First-principles data

- loss of one H atom from adsorbed CCCHCHO to the Rh(100) surface, leaving CCCHCO* and H*: rev-vdW-DF2 C-H bond length in the transition state (breaking bond) 1.55 Å, modulus of the imaginary harmonic frequency of the transition structure on a rigid slab 749 cm-1, total net Bader charge of the adsorbed species in the TS geometry -0.78 e, E<sub>ZPE</sub>(TS) − E<sub>ZPE</sub>(IS) -0.15 eV